Calculated properties

reaction Ti(Cp)* → Ti(cyclo[CCHCHCHCH])* + H* on Al-terminated Al3Ti(110); r2SCAN+rVV10//rev-vdW-DF2 (remark: this method puts whole depositions too far uphill); energy of reaction with all species adsorbed separately: 0.74 eV
added hydrogen atom in amorphous Ru50Ta50, most stable position in a single cell, tantalum neighbors at 1.95, 1.97, 1.98 and 2.08 Å; r2SCAN (remark: a learned potential made the glass); H vibrational frequency (frozen host, lowest of three modes): 1143 cm⁻¹; rigid-host ν_vib(H) for the middle of the three modes: 1221 cm⁻¹; ω_max of the three H vibrational modes in the frozen-host approximation: 1253 cm⁻¹
the gas-phase reaction Y(NHtBu)3 → Y(NHtBu)2 + NHtBu; a collision-limit estimate on ωB97M(2)//PBE0-D3(BJ) (remark: not checked against measurements); log10 of an upper bound on the high-pressure rate constant in s⁻¹ at 200 °C: -21.0; log10 of an upper bound on the high-pressure rate constant in s⁻¹ at 300 °C: -13.6; log10 of an upper bound on the high-pressure rate constant in s⁻¹ at 400 °C: -8.4
amorphous SiO2 with 4.1 OH/nm², reaction [C5H13O2Si]* + Ru(dmbd)(CO)3 → [C5H13O2Si]Ru(dmbd)(CO)2* + CO (Ru(dmbd)(CO)3 = tricarbonyl(2,3-dimethylbutadiene)ruthenium) at a full inhibitor layer of trimethoxy(propyl)silane (bound by Si(nPr)(OMe)3 + H* → SiC5H13O2* + CH4O; 2.8 per nm²), simulation cell cross-section 1.45 nm²; r2SCAN+rVV10 (remark: one patch of a glass that a learned potential made; the slab has a lower form); length of the reacting Ru–O bond in the transition-state structure: 2.67 Å; length of the reacting Ru–C bond in the transition-state structure: 2.86 Å
bare Rh(111), Si atom (in Cl2Si; bonded to 2 Cl, and to 3 Rh of the surface; one of 2 alike) of reacted Si2Cl6 (split into 2 × Cl2Si (on Rh) and 2 × Cl (on Rh)), coverage 1.01 per nm²; r2SCAN ΔSCF on r2SCAN+rVV10 geometries (remark: not checked against measurements; other products may be lower); E_B(Si 2p3/2) + Φ(adsorbate-free surface) − E_B(Si 2p3/2, Si bonded to 3 Cl and Si in Si2Cl6 gas): -3.52 eV; ΔBE_initial(Si 2p3/2) vs Si bonded to 3 Cl and Si in gas-phase Si2Cl6 (adsorbate-free surface WF added): -0.78 eV; ΔBE_final-state(Si 2p3/2) relative to Si bonded to 3 Cl and Si in Si2Cl6(g) after adding Φ of the adsorbate-free surface: -2.74 eV
hydrolytic cleavage of Ge–H by liquid water in the GeH2(SiH3)–H cluster representing SiGe, in neat water with 3 additional explicit waters, direct route without adduct formation; DLPNO-CCSD(T)/CBS//B3LYP-D4 plus ωB97M-V/SMD solvation (remark: this method missed its lab check); G_rel of the reactant complex (RC) at 25 °C, with the infinitely separated reactants set to zero: 24.0 kJ/mol; ΔG‡ vs. separated reactants (Ge–O formation, Ge–H cleavage, 4 H transfers, 25 °C): 210.8 kJ/mol; G_rel of the product complex (25 °C, reference: infinitely separated reactants): 27.8 kJ/mol
LiNbO3 (LN) in R3c, structure type LiNbO3, tensile axis ∥ [2-1-10], other σ_ij = 0; r2SCAN; transverse strain ε_⊥ orthogonal to [01-10] and the load under an applied tensile strain of 8.7%: -1.2 %; transverse strain ε_⊥ orthogonal to [01-10] and the load under an applied tensile strain of 10%: -1.1 %; transverse strain ε_⊥ orthogonal to [01-10] and the load under an applied tensile strain of 12.5%: -1.0 %
HBr-covered Ge(100), 3.1 molecules/nm² adsorbed on the clean p(2×2) buckled-dimer reconstruction, removal of one surface atom as GeBr(g), 1.28 nm^2 surface supercell; r2SCAN+rVV10 (remark: not checked against measurements; an upper bound); E_rem, lowest value among the sites found, any ligands sourced from the surface: 5.14 eV
amorphous SiO2 with one OH group to six Si (modelled as Si36O75H6), reaction Si-OH + NH3 → Si-NH2 + H2O of one molecule with one Si-OH bond, lowest found in a search over such bonds; rev-vdW-DF2 on r2SCAN+rVV10 geometries (remark: the same calculation in r2SCAN+rVV10 missed its lab check on reaction energies; the glass is a bond-switching model); ΔE_r (free gas + empty glass → reacted glass + free gaseous byproduct, < 0 if favorable): 0.35 eV
overlayer of Al2O3 on (001)-oriented GaAs terminated by arsenic atoms, As atom (bonded to 1 Al at 2.41 Å and 2 Ga at 2.42 to 2.43 Å; 0.7 Å into the GaAs from the interface) in a stack; HSE06 ΔSCF (remark: atoms' shifts narrowly missed their lab check; one small model of the interface); As 3d BE shift (reference: mean peak position inside the GaAs): -0.59 eV
W(CO)4 on the (110) surface of tungsten; rev-vdW-DF2; net adsorbate charge (Bader partitioning of the electron density): -2.80 e; work-function difference between the surface with and without the adsorbate, one adsorbate per 1.14 nm²: 0.14 eV; highest unscaled harmonic adsorbate frequency ω_max: 2002 cm⁻¹
amorphous Al2O3 with 7.2 OH/nm², reaction O-[C4H12NSi]* + MoCl5 → O-MoCl4* + [C4H12NSi]Cl at a full inhibitor layer of bis(dimethylamino)dimethylsilane (bound by SiMe2(NMe2)2 + H* → SiC4H12N* + C2H7N; 1.8 per nm²), less one molecule per cell,, simulation cell cross-section 1.11 nm²; rev-vdW-DF2//r2SCAN+rVV10 (remark: not checked against measurements; an unconfirmed saddle; one patch of a glass that a learned potential made; other bonds change too; the slab has a lower form); ΔE_TS (vs. separated reactants): -0.76 eV; activation barrier relative to the adsorbed state: 0.73 eV
Mo adatom on a free-standing 1H-WSe2 monolayer containing a single top-layer Se vacancy, landing site when arriving from above, periodic 80-atom sheet; HSE06+rVV10 on r2SCAN+rVV10 geometries; absolute HOMO level on the vacuum scale, atom side: -5.25 eV; energy of the lowest unoccupied state referenced to the atom-side vacuum level: -3.79 eV
adsorbed SiCl4 on Si(111):F with every surface Si site bearing one F, associative (non-dissociative) adsorption at 0.87 nm⁻²; HSE06-D3//r2SCAN+rVV10 (remark: not checked against measurements; an idealized termination); adsorption energy E_ads (negative = exothermic): -0.35 eV
elementary step TiBr3* → TiBr2* + Br* on the Al-terminated (110) surface of γ-TiAl; rev-vdW-DF2; Ti-Br bond length in the transition state (breaking bond): 4.32 Å; imaginary frequency of the transition state (magnitude, rigid slab): 15 cm⁻¹; net atomic Bader charges summed over the adsorbate in the transition state: -1.14 e; ΔE_ZPE‡ for the forward reaction: -0.01 eV
ZnTe in F-43m, Zr on Zn's site; DD-RSH-CAM; highest stable charge state: 2 e; lowest stable charge state: -1 e
reduced-density amorphous InGaZnO4 (ρ = 5.24 g cm⁻³), In atom (with a share of the trapped electrons; neighbours O at 2.06, 2.18 and 2.19 Å; nearest metal Zn at 2.63 Å; 1.86 Å from the defect) at an O vacancy (charge 0; the missing O was bonded to 1 In and 3 Zn; nearest metals Zn at 1.8 Å, In at 1.9 Å, Zn at 2.3 Å and Zn at 2.7 Å); r2SCAN (remark: not checked against measurements; a learned potential made the glass; with the core hole its sign may differ); In 1s XPS binding energy shift (initial-state approximation) referenced to the mean of all In sites in the defect-free film: -0.09 eV; initial-state indium 1s core-electron binding energy minus that of the same atom without the defect: 0.10 eV
non-crystalline HfSiO4, one H2 molecule, most favorable site in one cell, center to nearest glass atom 2.69 Å before insertion, shortest contact after insertion 2.36 Å for H–O; r2SCAN+rVV10 (remark: not checked against measurements; a learned potential made the glass); insertion energy (from the gas phase, negative when bound): -0.09 eV; zero-point vibrational energy (ZPVE) correction to the solution energy: 0.08 eV
Nb in place of Ti at the 180° domain wall on (110) in tetragonal PbTiO3, with a and b clamped to SrTiO3, charge +1, defect at (0.5, 0.5, 0.5) of the non-polar parent's cell, one defect per 91 Å² of wall; r2SCAN on r2SCAN+rVV10 geometries (remark: not checked against measurements); energy barrier for moving the defect-free domain wall over the same wall area: 0.353 eV
uncovered (110) face of molybdenum, C atom (in C4O4W; bonded to O and W) of the adsorbed product of the step W(CO)5* → W(CO)4* + CO* (earlier: W(CO)6 dissociates at its bond to CO), surface coverage 0.89 nm⁻²; r2SCAN ΔSCF on r2SCAN+rVV10 geometries (remark: its lab check passed, but had no case like this; the product may have lower forms); C 1s XPS peak position on a Fermi-referenced binding-energy scale calibrated with one measured line: 285.57 eV
3C-carborundum in F-43m, P_i, charge state +5, free-carrier scattering neglected; HSE06 (partly with r2SCAN force constants) + T-matrix and Boltzmann transport (remark: the same calculation in r2SCAN missed its lab check on dopants that give free carriers; the defect's scattering is probably a little low; may not be converged in the phonon mesh); defect concentration giving Δκ_L/κ_L,0 = −10% at 300 K: 5.1e+18 per cm³; defect concentration giving Δκ_L/κ_L,0 = −50% at 300 K: 9.9e+19 per cm³
CdI2-type hafnium disulphide, Sn_S; r2SCAN+rVV10 (remark: this charge state isn't settled); net atomic charge of Sn from Bader analysis, defect charge state +4: 1.11 e; net atomic charge of Sn from Bader analysis, defect charge state 0: -0.18 e; net atomic charge of Sn from Bader analysis, defect charge state -1: -0.36 e; net atomic charge of Sn from Bader analysis, defect charge state -2: -0.51 e
host Zn-O bond close to the interface of an amorphous Al2O3 film on amorphous InGaZn4O7, 0.2 Å into the amorphous Al2O3 from interface 1, total charge 0, reaction: among the atoms of Zn-O + HF, a step that breaks Zn-O, O-H, O-Al, Al-O, Al-O, Al-O, Al-O and F-H and forms Ga-O, O-Al, O-Al, O-Al, Al-O, Al-F, Al-O, Al-O, Al-O, Al-F, Al-O and O-H; HISS (remark: one path at one site in one model; an end point may not be fully relaxed; may include a change elsewhere in the stack; the path dips below its start; not checked against measurements); relative energy of the initial state (zero: separated neutral site and HF gas molecule): 0.44 eV
gaseous TaFCl4⁻, doublet, anion of: tetrachlorofluorotantalum; ωB97X-D3(BJ); θ_max(Cl–Ta–F): 124 °